Computed values

At the RPBE//r2SCAN+rVV10 level, the reaction SiMe2(nOct)(NMe2) → SiMe2(nOct)* + NMe2* (SiMe2(nOct)(NMe2) = (dimethylamino)dimethyl(octyl)silane) on clean TiN(100) (surface cell area 1.78 nm²) (remark: r2SCAN+rVV10 missed its lab check on barriers) shows a transition-state level, with the zero of energy at the separated reactants of 2.92 eV. According to r2SCAN+rVV10, the reaction [C7H5O2]* + Hf(NMe2)4 → NMe2* + [C7H5O2]Hf(NMe2)3* (Hf(NMe2)4 = tetrakis(dimethylamido)hafnium) at a full inhibitor layer of benzoic acid (bound by PhCOOH + OH* → C7H5O2* + H2O; 5.0 per nm²), less one molecule per cell, on amorphous HfO2 with 6.7 OH/nm² (surface cell area 1.19 nm²) (remark: not checked against measurements; from a constrained structure, not a true saddle; one patch of a glass that a learned potential made) has a transition-state level, with the zero of energy at the separated reactants of 2.75 eV and an activation barrier from the adsorbed state of 3.51 eV. At the r2SCAN+rVV10 level, the reaction Ru(EtCp)2 → C14H17Ru* + H* (by C-H scission; Ru(EtCp)2 = bis(ethylcyclopentadienyl)ruthenium) at a full inhibitor layer of butanethiol (bound by BuSH → C4H9S* + ½ H2; 6.1 per nm²), less one molecule per cell, on bare W(110) (1.48 nm² cell) (remark: not checked against measurements; an unconfirmed saddle; the reference layer relaxed to a lower form) shows a transition-state level, with the zero of energy at the separated reactants of 1.01 eV, an activation barrier from the adsorbed state of 1.60 eV and a shift of the transition-state energy by the inhibitor, inhibited less uninhibited surface, each at its best site of 5.03 eV. At the optB88-vdW//r2SCAN+rVV10 level, the reaction [C3H2N2]H* + Ru(EtCp)2 → [C3H2N2]Ru(EtCp)* + EtCpH (Ru(EtCp)2 = bis(ethylcyclopentadienyl)ruthenium) at a full inhibitor layer of imidazole (bound by imidazole → C3H3N2* + ½ H2; 6.1 per nm²) on clean Cu(111) (surface cell area 1.48 nm²) (remark: not checked against measurements; from a constrained structure, not a true saddle) shows a transition-state level, with the zero of energy at the separated reactants of 4.29 eV and an activation barrier from the adsorbed state of 5.13 eV.